Computed values

Compound; Space group; System; Method; Result
CrTiHfN3; #44; -; PBEsol; "mean density of states in a window of roughly ±0.2 eV centred on E_F 0.355 states/eV per atom; spin polarisation in the vicinity of the Fermi level -17.42 %; largest single-site spin moment (m_max) 2.127 μB"
rutile VO2; P42/mnm; (100) surface, 11.3 Å film; PBEsol; "mean density of states in a window of roughly ±0.2 eV centred on E_F 0.471 states/eV per atom; spin polarisation in the vicinity of the Fermi level 80.87 %; largest single-site spin moment (m_max) 1.265 μB"
SiWO4(1 0 0) slab; #65; 12.7 Å film; PBEsol; mean density of states in a window of roughly ±0.2 eV centred on E_F 0.123 states/eV per atom
Pt2CdSn; #187; -; LDA; "mean density of states in a window of roughly ±0.2 eV centred on E_F 0.343 states/eV per atom; mean magnitude of the group velocity on the Fermi surface 8.316 10⁵ m/s; arithmetic mean of the Voigt and Reuss shear moduli 24.12 GPa; polycrystalline Young's modulus (Hill) 68.56 GPa; elastic modulus C11 149.0 GPa; elastic modulus C12 142.7 GPa"